First-principles data

HSE06 ΔSCF on r2SCAN+rVV10 geometries gives a surface O atom (bonded to Si, and to W of the adsorbate; level with the adsorbate-free surface's top heavy atom) beside the adsorbed product of the step O-WF5* + N2H4 → O-WF4(NHNH2)* + HF (earlier: WF6 binds at O-H and loses F as HF) on (101)-oriented α-cristobalite SiO2 with a single-silanol surface concentration of 4.9 × 10¹⁴ cm⁻² (coverage = 0.61/nm2) (remark: its lab check passed, but had no case like this; the product may have lower forms) a core-level O 1s binding energy (from the vacuum level of the adsorbate-free surface, calibrated to one measured line) of 537.85 eV and a core-level O 1s binding-energy shift (relative to the substrate's own line) of -0.10 eV.